DFT results

Within r²SCAN+D3(BJ), Hf2SnSSe5 [P3m1] (+2.4% uniaxial strain along [11-20], other dimensions held) is found to have a calculated band gap of 0.67 eV.
SrCaAuBi [F-43m] was studied in r2SCAN (remark: doubtful: two programs disagree under PBEsol), where its mean electron effective mass equals 0.14 electron masses.
WC-type niobium(III) nitride [P-6m2] was studied in PBEsol, where its lowest optical phonon at the zone centre (negative if imaginary) equals 524.6 cm⁻¹.
Within PET-OMAD-S+D3(BJ) (machine-learned potential), CuInSiS4 [I-4] is found to have a lowest optical phonon at the zone centre (negative if imaginary) of 84.76 cm⁻¹, a mean lattice thermal conductivity at 300 K of 6.302 W/(m K), a lattice thermal conductivity across the c axis at 300 K of 5.519 W/(m K), a lattice thermal conductivity along the c axis at 300 K of 7.869 W/(m K) and a mean lattice thermal conductivity at 300 K with a single isotope of each element of 6.335 W/(m K).
Within HSE06, GeSn9 [R3m] (+3% biaxial strain in the (0001) plane, other dimensions held) is found to have a density of states within about 0.2 eV of the Fermi level of 0.051 states/eV per atom, an energy relative to the unstrained cell of 19.80 meV/atom and a mean in-plane stress, positive in tension of 2.898 GPa.
Within HSE06, TiCoGe2Si2 [R3m] is found to have a volume of 15.1 Å³ per atom.
Within PET-OMAD-S (machine-learned potential), ordered Nb0.5Ta0.5Mo2 [Cmm2] is found to have a lowest optical phonon at the zone centre (negative if imaginary) of 62.38 cm⁻¹.
InAl2P2As [I-4m2] (-2.4% [110] uniaxial strain) was studied in r2SCAN, where its lattice constant a equals 3.981 Å, its lattice constant c equals 17.21 Å, its density equals 3.723 g/cm³, its mean distance to the nearest neighbour equals 2.419 Å, its shortest distance from Al to its first shell of neighbours equals 2.382 Å and its longest distance from Al to its first shell of neighbours equals 2.450 Å.
Hf3As4 [I-43d] was studied in PET-OMat-S (machine-learned potential), where its longitudinal speed of sound in a polycrystal equals 4.270 km/s, its transverse speed of sound in a polycrystal equals 2.214 km/s and its elastic Debye temperature equals 275.1 K.
Within PET-OMAD-S+D3(BJ) (machine-learned potential), carbon dioxide-I is found to have a lowest optical phonon at the zone centre (negative if imaginary) of 55.12 cm⁻¹.
CaIn2Se4 [Fd-3m] was studied in r2SCAN, where its mean electron effective mass equals 0.17 electron masses.
Within r2SCAN, InGa5P3Sb3 [P3m1] is found to have a volume of 25.4 Å³ per atom.
Within PBEsol, chalcopyrite CuBSe2 [I-42d] (+1.5% [110] uniaxial strain) (remark: doubtful) is found to have a mean electronic relative permittivity of 9.936 and a long-wavelength refractive index (mean over directions) of 3.152.
SrPdAg4 [F-43m] was studied in PBEsol (remark: without LO-TO splitting), where its highest zone-center phonon frequency equals 246 cm⁻¹.
Within HSE06, Ca2RhCuGa [Imm2] is found to have a volume of 21.1 Å³ per atom.
In experiments on Ge3N4 (amorphous), the static permittivity is 8 (film, vapor deposited, average over growth temperatures). Within r2SCAN, gamma-trigermanium tetranitride [Fd-3m] (at 5 GPa) is found to have a static dielectric constant of 14.3.
Within MS-PBEl, Sr2SeF2 [I4/mmm] is found to have a volume of 21.6 Å³ per atom.
CuIn4AlTe8 [P-42m] was studied in HSE06, where its calculated smallest direct gap equals 1.179 eV.
Within modified Tersoff (force field), Si [Ia-3] (+3% uniaxial strain along [001]) is found to have an energy relative to the unstrained cell of 2.188 meV/atom and a uniaxial stress, positive in tension of 1.347 GPa.
TaTiPd2Cu2Al2 [P-4m2] was studied in r2SCAN, where its density of states within about 0.2 eV of the Fermi level equals 0.263 states/eV per atom.
SnSeTe [P-3m1] was studied in HISS, where its density of states within about 0.2 eV of the Fermi level equals 0.335 states/eV per atom.
WTi3N4 [P3m1] was studied in r2SCAN, where its density of states within about 0.2 eV of the Fermi level equals 0.652 states/eV per atom.
ordered Mg0.25Cd0.75B2 [P6/mmm] was studied in r²SCAN+D4, where its density of states within about 0.4 eV of the Fermi level equals 0.203 states/eV per atom.
Within r²SCAN+rVV10, Cu2TeI3Br3 [P1] is found to have an energy of mixing from Cu2TeBr6 and Cu2TeI6 in the R-3 structure of 5.067 meV/atom.
Within HSEsol, CrTaAs2 [P-3m1] is found to have a density of states within about 0.4 eV of the Fermi level of 0.354 states/eV per atom, a highest zone-centre vibration of the computed cell of 268.4 cm⁻¹ and a largest spin moment on one atom of 3.403 μB.
Within HSE06, beta-barium fluorozirconate (biaxially strained by -1.5% in the (001) plane) is found to have a lowest optical phonon at the zone centre (negative if imaginary) of 37.09 cm⁻¹.
Within HSE06, ordered MgSe0.5Te0.5 [R-3m] (uniaxial [1-100] strain of +1%, laterally clamped) (remark: without LO-TO splitting) is found to have a highest zone-center phonon frequency of 305 cm⁻¹.
Within MACE-MPA-0 (machine-learned potential), Ir4In4AlB [C2/m] (remark: doubtful: the cell and its end members may not have kept one structure) is found to have an energy of mixing from Ir2In2B and Ir2In2Al in the Immm structure of -20.07 meV/atom.
ordered CuGa0.5Al0.5S2 [I-4] was studied in PBEsol, where its highest zone-centre vibration of the computed cell equals 431.3 cm⁻¹.
ScHgGaAl [Pmmm] was studied in r2SCAN, where its density of states within about 0.2 eV of the Fermi level equals 0.314 states/eV per atom and its mean Fermi velocity equals 8.143 10⁵ m/s.
Within PBEsol, Ni4Au [C2/m] (remark: doubtful: it relaxed to a cell whose proportions differ from the given one's by over 8%) is found to have a density of states within about 0.2 eV of the Fermi level of 1.544 states/eV per atom, a spin polarisation near the Fermi level of -76.42 %, a shear modulus (Hill average) of 74.90 GPa, a Young's modulus (Hill average) of 200.5 GPa, a largest spin moment on one atom of 0.694 μB and a Poisson's ratio (Hill average) of 0.338.
Mg2Zn4Se4STe [P1] was studied in PBEsol, where its mean electronic relative permittivity equals 6.450 and its long-wavelength refractive index (mean over directions) equals 2.540.